First-principles data

According to LAK on r²SCAN geometries, GaAs (F-43m) at 6.25% Zn occupancy of the Ga site (1.4×10²¹ Zn atoms per cm³) (periodic neutral impurities, r2SCAN lattice of the undoped host, spin-orbit coupling neglected) (remark: not checked against measurements) has a hole–dopant scattering potential (rms matrix element × cell volume) for states 0.78 Å⁻¹ apart and 0.29 eV from the band edge of 65 eV Å³.

According to r²SCAN, Ga-doped Si (Fd-3m, 9.2×10²⁰ cm⁻³, 1.85 at.% substitutional Ga) (periodic neutral impurities, r2SCAN lattice of the undoped host, spin-orbit coupling neglected) (remark: not checked against measurements) has a hole–dopant scattering potential (rms matrix element × cell volume) for states 0.67 Å⁻¹ apart and 0.38 eV from the band edge of 44 eV Å³.

According to LAK on r²SCAN geometries, 3C-SiC:Al (F-43m, 1.56% of C sites, [Al] = 7.6×10²⁰ cm⁻³) (periodic neutral impurities, r2SCAN lattice of the undoped host, spin-orbit coupling neglected) (remark: not checked against measurements) has a hole–dopant scattering potential (rms matrix element × cell volume) for states 0.62 Å⁻¹ apart and 0.14 eV from the band edge of 24 eV Å³.

At the r²SCAN level, Si3Ge (P-4m2) with In on 1.56% of the Ge sites (1.9×10²⁰ cm⁻³) (ordered alloy, periodic array of neutral dopants, at the undoped r2SCAN lattice, no spin-orbit coupling) (remark: not checked against measurements) shows a hole–dopant scattering potential (rms matrix element × cell volume) for states 0.40 Å⁻¹ apart and 0.08 eV from the band edge of 310 eV Å³.

According to HSE06 on r²SCAN geometries, C-doped InAs (F-43m, 6.6×10²⁰ cm⁻³, 3.7% of As sites substituted) (non-SOC calculation, ordered array of charge-neutral dopants, undoped r2SCAN+rVV10 cell parameters) (remark: not checked against measurements) has a hole–dopant scattering potential (rms matrix element × cell volume) for states 0.60 Å⁻¹ apart and 0.28 eV from the band edge of 5 eV Å³.

According to r²SCAN, Ga-doped Si (Fd-3m, 3.9×10²⁰ cm⁻³, 0.781 at.% substitutional Ga) (periodic neutral impurities, r2SCAN lattice of the undoped host, spin-orbit coupling neglected) (remark: not checked against measurements) has a hole–dopant scattering potential (rms matrix element × cell volume) for states 0.50 Å⁻¹ apart and 0.23 eV from the band edge of 51 eV Å³.

According to HSE06 on r²SCAN geometries, hexagonal SiC (4H, P6₃mc) with 3.0×10²¹ B atoms/cm³ occupying 6.25% of the Si positions (charge-neutral periodic doping, hexagonal site bonded to 4 carbon atoms, cell fixed to the undoped r2SCAN lattice, dopant site symmetry 3m, no spin-orbit interaction) (remark: not checked against measurements; another form is close in energy, and other methods may prefer it) has a hole–dopant scattering potential (rms matrix element × cell volume) for states 1.18 Å⁻¹ apart and 0.60 eV from the band edge of 40 eV Å³.

At the LAK on r²SCAN+rVV10 geometries level, 2H-MoS2 (space group P63/mmc) with As replacing 2.08% of the S atoms (7.7×10²⁰ cm⁻³) (layered bulk crystal, periodic neutral dopants, pristine r2SCAN+rVV10 cell, no SOC) (remark: not checked against measurements) shows a hole–dopant scattering potential (rms matrix element × cell volume) for states 0.66 Å⁻¹ apart and 0.62 eV from the band edge of 46 eV Å³.

At the r²SCAN level, 3C-SiC (F-43m) with Al on 3.7% of the Si sites (1.8×10²¹ cm⁻³) (periodic array of neutral dopants, at the undoped r2SCAN lattice, no spin-orbit coupling) (remark: not checked against measurements) shows a hole–dopant scattering potential (rms matrix element × cell volume) for states 0.83 Å⁻¹ apart and 0.26 eV from the band edge of 17 eV Å³.

At the LAK on r²SCAN geometries level, B-doped SiGe (F-43m, 3.7×10²⁰ cm⁻³, 1.56% of Ge sites substituted) (neutral dopants arranged periodically in an ordered alloy, fixed undoped r2SCAN cell, without spin-orbit interaction) (remark: not checked against measurements) shows a hole–dopant scattering potential (rms matrix element × cell volume) for states 0.49 Å⁻¹ apart and 0.26 eV from the band edge of 14 eV Å³.

According to LAK on r²SCAN geometries, Si3Ge (P-4m2) with a substitutional Ga concentration of 7.5×10²⁰/cm³ (2.08% of Si lattice sites) (ordered alloy, periodic array of neutral dopants, site beside 2 Si and 2 Ge, at the undoped r2SCAN lattice, site symmetry mm2, no spin-orbit coupling) (remark: not checked against measurements; another form is close in energy, and other methods may prefer it) has a hole–dopant scattering potential (rms matrix element × cell volume) for states 0.57 Å⁻¹ apart and 0.32 eV from the band edge of 90 eV Å³.

At the r²SCAN level, hexagonal SiC (4H, P6₃mc) with 1.0×10²¹ In atoms/cm³ occupying 2.08% of the C positions (charge-neutral periodic doping, hexagonal site bonded to 4 silicon atoms, cell fixed to the undoped r2SCAN lattice, dopant site symmetry 3m, no spin-orbit interaction) (remark: not checked against measurements; another form is close in energy, and other methods may prefer it) shows a hole–dopant scattering potential (rms matrix element × cell volume) for states 0.68 Å⁻¹ apart and 0.26 eV from the band edge of 45 eV Å³.

At the TASK on r²SCAN geometries level, In-doped Ge (Fd-3m, 2.0×10²⁰ cm⁻³, 0.463 at.% substitutional In) (periodic charge-neutral doping, pristine r2SCAN lattice constants, SOC not included, using the L-valley conduction band edge) (remark: not checked against measurements) shows a hole–dopant scattering potential (rms matrix element × cell volume) for states 0.37 Å⁻¹ apart and 0.16 eV from the band edge of 130 eV Å³.

According to r²SCAN, 3C-SiC:In (F-43m, 0.926% of C sites, [In] = 4.5×10²⁰ cm⁻³) (periodic neutral impurities, r2SCAN lattice of the undoped host, spin-orbit coupling neglected) (remark: not checked against measurements) has a hole–dopant scattering potential (rms matrix element × cell volume) for states 0.48 Å⁻¹ apart and 0.05 eV from the band edge of 76 eV Å³.

At the TASK on r²SCAN geometries level, Cd-doped InAs (F-43m, 2.8×10²⁰ cm⁻³, 1.56% of In sites substituted) (non-SOC calculation, ordered array of charge-neutral dopants, undoped r2SCAN+rVV10 cell parameters) (remark: not checked against measurements) shows a hole–dopant scattering potential (rms matrix element × cell volume) for states 0.45 Å⁻¹ apart and 0.17 eV from the band edge of 52 eV Å³.

At the LAK on r²SCAN+rVV10 geometries level, 2H-MoSe2 (P63/mmc) with As on 1% of the Se sites (3.2×10²⁰ cm⁻³) (bulk layered crystal, periodic array of neutral dopants, at the undoped r2SCAN+rVV10 lattice, no spin-orbit coupling) (remark: not checked against measurements) shows a hole–dopant scattering potential (rms matrix element × cell volume) for states 0.44 Å⁻¹ apart and 0.25 eV from the band edge of 130 eV Å³.